DFT-r2SCAN predicts that AlSnO(BO$_{3}$) (Pnma) (at a temperature of 600 K) has a cubic anharmonicity of the forces at classical thermal amplitudes as a percentage of the harmonic term of 17, a percent of heat-carrying phonon scattering due to four-phonon processes of 8 and a wave-like tunneling share of κ$_{L}$ in percent of 18.